Simulation summary

* MgZnO2 in No. 31, point defect Zn_i^0, 32-atom cell, from the pure elements: PBE energy of formation 3.61 eV
* C15 SrPd2, point defect V_Pd^0, 24-atom cell: PBEsol electronic density of states near the Fermi level (within about 0.4 eV) 0.437 states/eV per atom
* Si3C in No. 156, point defect V_Si^0 (site 8 of 9), 36-atom cell, C-rich: r²SCAN energy of formation 0.21 eV
* YScIn2N4 in No. 8: r²SCAN E_form -1.01 eV atom⁻¹
* η2-AlCu(100) slab, 18.7 Å film: PBEsol avg. NN distance r_NN 2.447 Å, height difference between the highest and lowest nuclei in the film 17.12 Å, closest atom–atom distance 2.380 Å
* HfAl in No. 123: PBE electronic density of states near the Fermi level (within about 0.4 eV) 0.727 states/eV per atom
* MgZn2S3(010) slab in No. 8, 17.2 Å film: optB88-vdW VBM depth below vacuum 6.07 eV
* VMoNi4 in No. 12: PBEsol (remark: doubtful: it includes the strain energy of another functional's geometry) E_form -0.18 eV atom⁻¹
* K4ZnCSe(11-20) slab in No. 160, 8.3 Å film: PBE avg. NN distance r_NN 2.610 Å, height difference between the highest and lowest nuclei in the film 7.784 Å, closest atom–atom distance 1.847 Å
* InGa3P2Sb2 in No. 42: r²SCAN computed bandgap energy 0.23 eV
* LiSi2N3 in Cmc21, (110) surface, 13.7 Å film: PBE+D3(BJ) (remark: doubtful: it includes the strain energy of another functional's geometry) surface energy γ 2.17 J/m^2
* Li4Cl3Br(11-20) slab in No. 166, 5.6 Å film: PBEsol surface energy γ 0.48 J/m^2
* Sc2InAlN4 in C2/m, (010) surface, 6.4 Å film: PBE computed bandgap energy 0.49 eV
* MoNi(110) slab in No. 123, 7.4 Å film: rSCAN (remark: doubtful: it includes the strain energy of another functional's geometry) surface energy γ 2.62 J/m^2
* NbO2 (niobium(IV) oxide) in No. 12, (001) surface plane, 18.9 Å film: PET-OMAD-S (machine-learned potential) surface energy γ 0.89 J/m^2
* W3Mo5 in No. 47: PET-OMAD-S (machine-learned potential) E_form 0.00 eV atom⁻¹